When CH₂CHCH on Ir(111) is calculated with optB88-vdW//rev-vdW-DF2 (remark: the same calculation in rev-vdW-DF2 missed its lab check), the ΔE_f [CH₄(g)/H₂(g) reference] is 2.10 eV.
When CHC(CF₂)O on Cu(111) is calculated with rev-vdW-DF2 (remark: this method missed its lab check), the formation energy (gas-phase reference states: CH₄, H₂O, HF, H₂) is 6.59 eV.